Simulation summary

At the LAK on r²SCAN geometries level, an O atom (bonded to 1 Ga and 3 Zn; 3.66 Å from the defect) at an O vacancy holding one H (charge -1; as H on metal; the missing O was bonded to 2 Ga and 2 Zn; nearest metals Ga at 1.8 Å, Zn at 2.1 Å, Zn at 2.1 Å, Ga at 2.4 Å and Ga at 3.3 Å) in amorphous Ga-Zn oxide (Ga:Zn = 2:1) (remark: such values missed their lab check; a learned potential made the glass; metals trap two of the electrons; includes a lasting rearrangement of the glass) shows a nuclear quadrupole coupling constant C_Q of ¹⁷O of -3.88 MHz. At the HSE06 on r²SCAN geometries level, an O atom (bonded to 2 Ga; 3.35 Å from the defect) at an O vacancy with one H 4.3 Å away (charge +1; as H on metal; the missing O was bonded to 3 Ga and 1 Zn; the metals nearest to the vacant site are Ga at 2.1 Å, Zn at 2.2 Å, Ga at 2.4 Å, Ga at 2.5 Å and Ga at 3.1 Å) in low-density amorphous InGaZnO₄ (5.53 g/cm³) (remark: such values missed their lab check; a learned potential made the glass; the structure isn't a minimum in HSE06) shows a nuclear quadrupole coupling constant C_Q of ¹⁷O of 5.25 MHz. At the HSE06 on r²SCAN geometries level, an O atom (bonded to 3 In and 1 Ga; 3.84 Å from the defect) at interstitial H (charge -1; as a hydroxyl; nearest metals Ga at 2.4 Å, In at 2.7 Å, Ga at 2.8 Å, Ga at 3.1 Å and Ga at 3.2 Å) in a-InGaO (In:Ga = 1:2) (remark: such values missed their lab check; a learned potential made the glass; metals trap two of the electrons, and in HSE06 such forms are almost never as stable as charge +1; includes a lasting rearrangement of the glass) shows a nuclear quadrupole coupling constant C_Q of ¹⁷O of 3.42 MHz. According to DFT (r2SCAN), an O atom (bonded to 2 Ga and 1 Zn at 1.84 to 1.97 Å) in a-GaZnO (Ga:Zn = 5:1) (defect-free quenched configuration #3) (remark: such values missed their lab check; a learned potential made the glass) has a nuclear quadrupole coupling constant C_Q of ¹⁷O of 5.69 MHz and an electric field gradient asymmetry parameter of 0.30. According to LAK on r²SCAN geometries, an O atom (bonded to 3 Ga; 3.96 Å from the defect) at interstitial H (charge +1; as a hydroxyl; nearest metals Ga at 2.4 Å, Ga at 2.4 Å, Ga at 2.5 Å, Ga at 2.5 Å and Ga at 2.6 Å) in am-Ga₂O₃ (remark: such values missed their lab check; a learned potential made the glass) has a nuclear quadrupole coupling constant C_Q of ¹⁷O of 6.11 MHz. According to DFT (r2SCAN), an O atom (bonded to 2 In, 1 Ga and 1 Zn; to 1 In, 1 Ga and 1 Zn without the defect; 3.08 Å from the defect) at an O vacancy holding one H (charge +1; as H on metal; the missing O was bonded to 1 In, 1 Ga and 2 Zn; nearest metals Zn at 1.9 Å, Zn at 2.0 Å, Ga at 2.1 Å, In at 2.4 Å and In at 3.3 Å) in amorphous phase of In-Ga-Zn-O with 2:3:1 cation stoichiometry (remark: such values missed their lab check; a learned potential made the glass; the sign means little, as η is near 1) has a nuclear quadrupole coupling constant C_Q of ¹⁷O of 3.52 MHz and an electric field gradient asymmetry parameter of 0.90. At the DFT (r2SCAN) level, an O atom (bonded to 3 In; 2.95 Å from the defect) at an O vacancy with one H 2.8 Å away (charge -1; as H on metal; the missing O was bonded to 3 In; the metals nearest to the vacant site are In at 1.4 Å, Zn at 2.0 Å, Zn at 2.4 Å, In at 2.5 Å and Zn at 3.2 Å) in a-InZnO (In:Zn = 2:1) (remark: such values missed their lab check; a learned potential made the glass; the structure isn't a minimum in HSE06; it may ionize in a larger cell; metals trap two of the electrons, and in HSE06 such forms are almost never as stable as charge +1) shows a nuclear quadrupole coupling constant C_Q of ¹⁷O of 4.89 MHz and an electric field gradient asymmetry parameter of 0.58. According to HSE06 on r²SCAN geometries, an O atom (bonded to 1 In and 2 Ga; 3.64 Å from the defect) at an O vacancy holding one H (charge +1; as H on metal; the missing O was bonded to 1 In and 2 Ga; nearest metals Ga at 1.6 Å, In at 2.2 Å, Ga at 2.8 Å, In at 3.4 Å and Ga at 3.6 Å) in a-InGaO (In:Ga = 1:1) (remark: such values missed their lab check; a learned potential made the glass; includes a lasting rearrangement of the glass) has a nuclear quadrupole coupling constant C_Q of ¹⁷O of -5.45 MHz. At the LAK on r²SCAN geometries level, an O atom (bonded to 1 Ga and 2 Zn; 1.69 Å from the defect) at interstitial H (charge +1; as a hydroxyl; nearest metals Zn at 2.2 Å, Zn at 2.5 Å, Ga at 2.7 Å, Zn at 2.7 Å and Ga at 2.8 Å) in a-GaZnO (Ga:Zn = 1:1) (remark: such values missed their lab check; a learned potential made the glass; includes a lasting rearrangement of the glass) shows a nuclear quadrupole coupling constant C_Q of ¹⁷O of -4.00 MHz. According to DFT (r2SCAN), an O atom (bonded to 4 In at 2.13 to 2.33 Å) in a-InZnO (In:Zn = 5:1) (defect-free quenched configuration #6) (remark: such values missed their lab check; a learned potential made the glass) has a nuclear quadrupole coupling constant C_Q of ¹⁷O of 1.97 MHz and an electric field gradient asymmetry parameter of 0.41. According to HSE06 on r²SCAN geometries, an O atom (bonded to 2 In and 1 Ga; 3.20 Å from the defect) at an O vacancy holding one H (charge +1; as H on metal; the missing O was bonded to 4 In; nearest metals In at 2.2 Å, In at 2.2 Å, In at 2.4 Å, In at 2.6 Å and In at 3.6 Å) in amorphous In-Ga oxide (In:Ga = 2:1) (remark: such values missed their lab check; a learned potential made the glass) has a nuclear quadrupole coupling constant C_Q of ¹⁷O of 4.00 MHz. According to LAK on r²SCAN geometries, an O atom (bonded to 4 Zn; 2.89 Å from the defect) at an O vacancy (charge 0; the missing O was bonded to 1 Ga and 3 Zn; nearest metals Zn at 1.5 Å, Ga at 1.7 Å, Zn at 2.2 Å, Zn at 2.2 Å and Zn at 3.3 Å) in a-GaZnO (Ga:Zn = 1:2) (remark: such values missed their lab check; a learned potential made the glass; the sign means little, as η is near 1) has a nuclear quadrupole coupling constant C_Q of ¹⁷O of -1.18 MHz. At the HSE06 on r²SCAN geometries level, an O atom (bonded to 1 In and 2 Ga; 3.63 Å from the defect) at an O vacancy holding two H (charge 0; as two H on metals; the missing O was bonded to 1 In, 1 Ga and 1 Zn; nearest metals Zn at 1.8 Å, Ga at 2.1 Å, In at 2.6 Å, Ga at 3.1 Å and Ga at 3.2 Å) in amorphous In-Ga-Zn oxide (In:Ga:Zn = 1:2:1) (remark: such values missed their lab check; a learned potential made the glass) shows a nuclear quadrupole coupling constant C_Q of ¹⁷O of -3.57 MHz. At the HSE06 on r²SCAN geometries level, an O atom (bonded to 4 Ga; 3.71 Å from the defect) at an O vacancy holding two H (charge 0; as two H on metals; the missing O was bonded to 3 Ga; nearest metals Ga at 2.0 Å, Ga at 2.1 Å, Ga at 2.5 Å, Ga at 3.4 Å and In at 3.5 Å) in a-InGaO (In:Ga = 1:5) (remark: such values missed their lab check; a learned potential made the glass) shows a nuclear quadrupole coupling constant C_Q of ¹⁷O of 3.10 MHz. According to HSE06 on r²SCAN geometries, an O atom (bonded to 1 In and 2 Zn; 2.94 Å from the defect) at interstitial H (charge +1; as a hydroxyl; nearest metals Zn at 2.2 Å, In at 2.5 Å, In at 2.7 Å, Zn at 2.8 Å and Zn at 2.9 Å) in amorphous In-Zn oxide (In:Zn = 1:2) (remark: such values missed their lab check; a learned potential made the glass) has a nuclear quadrupole coupling constant C_Q of ¹⁷O of 4.13 MHz. According to DFT (r2SCAN), an O atom (bonded to 3 In; 2.92 Å from the defect) at an O vacancy holding one H (charge +1; as H on metal; the missing O was bonded to 4 In; nearest metals In at 2.0 Å, In at 2.2 Å, In at 2.2 Å, In at 2.3 Å and Ga at 3.3 Å) in amorphous In-Ga-Zn oxide (In:Ga:Zn = 3:2:1) (remark: such values missed their lab check; a learned potential made the glass; the sign means little, as η is near 1) has a nuclear quadrupole coupling constant C_Q of ¹⁷O of 5.35 MHz and an electric field gradient asymmetry parameter of 0.90. According to DFT (r2SCAN), an O atom (bonded to 2 In and 1 Ga; 3.24 Å from the defect) at an O vacancy with one H 2.0 Å away (charge -1; as H on metal; the missing O was bonded to 1 In and 2 Ga; the metals nearest to the vacant site are Ga at 1.5 Å, In at 1.6 Å, Ga at 2.3 Å, Ga at 3.3 Å and Zn at 3.6 Å) in amorphous In-Ga-Zn oxide (In:Ga:Zn = 1:4:1) (remark: such values missed their lab check; a learned potential made the glass; metals trap two of the electrons, and in HSE06 such forms are almost never as stable as charge +1) has a nuclear quadrupole coupling constant C_Q of ¹⁷O of 5.55 MHz and an electric field gradient asymmetry parameter of 0.27. According to DFT (r2SCAN), an O atom (of a hydroxyl; neighbours Zn at 2.12 Å (which has 5 O), In at 2.18 Å (5 O), In at 2.34 Å (6 O); H at 0.987 Å; 0.99 Å from the defect) at interstitial H (charge +1; as a hydroxyl; nearest metals In at 2.5 Å, Zn at 2.5 Å, In at 2.6 Å, In at 2.8 Å and In at 3.0 Å) in amorphous In-Ga-Zn oxide (In:Ga:Zn = 4:1:1) (remark: such values missed their lab check; a learned potential made the glass) has a nuclear quadrupole coupling constant C_Q of ¹⁷O of -4.41 MHz and an electric field gradient asymmetry parameter of 0.60. According to HSE06 on r²SCAN geometries, an O atom (bonded to 1 Ga and 2 Zn; to 1 Ga and 3 Zn without the defect; 3.38 Å from the defect) at interstitial H (charge +1; as a hydroxyl; nearest metals Zn at 2.5 Å, Zn at 2.5 Å, Ga at 2.7 Å, Zn at 2.9 Å and Zn at 3.3 Å) in a-GaZnO (Ga:Zn = 1:5) (remark: such values missed their lab check; a learned potential made the glass) has a nuclear quadrupole coupling constant C_Q of ¹⁷O of 4.94 MHz. According to DFT (r2SCAN), an O atom (bonded to 3 In at 1.99 to 2.13 Å) in amorphous phase of In-Ga-Zn-O with 3:1:1 cation stoichiometry (defect-free quenched configuration #6) (remark: such values missed their lab check; a learned potential made the glass; the sign means little, as η is near 1) has a nuclear quadrupole coupling constant C_Q of ¹⁷O of 4.62 MHz and an electric field gradient asymmetry parameter of 0.97. According to DFT (r2SCAN), an O atom (bonded to 4 In at 2.10 to 2.25 Å) in amorphous In-Ga oxide (In:Ga = 3:1) (defect-free, quenched sample 5) (remark: such values missed their lab check; a learned potential made the glass) has a nuclear quadrupole coupling constant C_Q of ¹⁷O of -2.26 MHz and an electric field gradient asymmetry parameter of 0.74. At the DFT (r2SCAN) level, an O atom (bonded to 1 In, 1 Ga and 2 Zn at 1.90 to 2.24 Å) in amorphous In-Ga-Zn oxide (In:Ga:Zn = 1:3:6) (defect-free, quenched sample 8) (remark: such values missed their lab check; a learned potential made the glass; the sign means little, as η is near 1) shows a nuclear quadrupole coupling constant C_Q of ¹⁷O of 4.50 MHz and an electric field gradient asymmetry parameter of 0.95. At the DFT (r2SCAN) level, an O atom (bonded to 4 Zn at 1.95 to 2.30 Å) in amorphous In-Zn oxide (In:Zn = 1:3) (defect-free, quenched sample 6) (remark: such values missed their lab check; a learned potential made the glass) shows a nuclear quadrupole coupling constant C_Q of ¹⁷O of 2.08 MHz and an electric field gradient asymmetry parameter of 0.42. According to DFT (r2SCAN), an O atom (bonded to 1 In, 1 Ga and 1 Zn at 1.85 to 2.09 Å) in amorphous phase of In-Ga-Zn-O with 2:1:3 cation stoichiometry (defect-free quenched configuration #4) (remark: such values missed their lab check; a learned potential made the glass) has a nuclear quadrupole coupling constant C_Q of ¹⁷O of -5.77 MHz and an electric field gradient asymmetry parameter of 0.65.